First-principles data

| formula | space group | system | method | remark | calculated energy gap [eV] |
|---|---|---|---|---|---|
| AuScTe2 | No. 122 | - | r²SCAN | - | 1.18 |
| Ag2AlGaTe6Zn2 | No. 1 | - | LDA | doubtful: the gap is so narrow that the bands may be crossed or inverted | 0.13 |
| Ba2Li2S5Zr | No. 12 | +0.5% equibiaxial strain in (001) | DSH | - | 2.51 |
| CaHfSb2 | No. 160 | - | optB86b-vdW | - | 0.00 |